At the HSE06-D3(BJ)//r2SCAN+rVV10 level, the reaction GeH3C4H9(g) → GeH2C4H9* + H* (dissociative adsorption) at neighbouring atoms of two dimers in one row (bare Si and bare Si) on otherwise H-terminated Si(001)-(2×1) (2.36 nm² slab cell) (remark: not checked against measurements) shows an adsorption energy prior to reaction, negative for binding of -0.72 eV and a ΔE_rxn from the separated reactants to the product of -2.96 eV.